Ti vacancy in a stack of amorphous Ta2O5 between TiN(001) electrodes with 5.2 more O per nm², in the interfacial atomic layer of the electrode at interface 1, 5 N and 1 O nearest neighbours, areal density 8.6×10¹³ cm⁻²
functional: LAK
remark: one site in one model; not checked against measurements
formation energy at the electrode's Fermi level (against hcp Ti): 3.72 eV